Computed values

Crystal; Symmetry; Method; Modulus of elasticity in shear [GPa]; Tensile modulus [GPa]
ThNiIn; P-62m; r²SCAN; 40; 106